DFT results

compound; method; remark; energy of adsorption from the free atom (negative for stable adsorption) [eV]
isolated Ti adatom on Cu(100) under 1.5% biaxial tensile strain; r2SCAN+rVV10; this method missed its lab check on metal adatoms; -3.485
a single Al adatom on W(110) under 1.5% of biaxial tension; RPBE; the same calculation in r2SCAN+rVV10 missed its lab check on metal adatoms; -3.739
isolated Pt adatom on Au(111) under 1.5% biaxial compressive strain; RPBE; the same calculation in r2SCAN+rVV10 missed its lab check on metal adatoms; -3.216
isolated Pt adatom on Ta(110) under 1.5% biaxial compressive strain; r2SCAN+rVV10; this method missed its lab check on metal adatoms; -7.596
individual Sn atom on the (100) surface of Pt; r2SCAN+rVV10; this method missed its lab check on metal adatoms; -6.170
isolated H adatom on the bare RuAl(110) surface; rev-vdW-DF2; not checked against measurements; -3.074
a single Ge adatom on bare GaAs(110); r2SCAN+rVV10; not checked against measurements; -2.674
isolated Na adatom on Cl-passivated Si(111) with one Cl per top-layer Si atom; r2SCAN+rVV10; "this method missed its lab check on metal adatoms; may depend on the cell and k-mesh"; -2.014